According to r²SCAN, indium on the zinc site (InZn) in ordered Mg0.125Zn0.875Se in F-43m (an ordered alloy, on the 4b site with 4 Se neighbours at a mean 2.47 Å) has a Bader charge of the In atom (defect charge +1) of 1.18 e.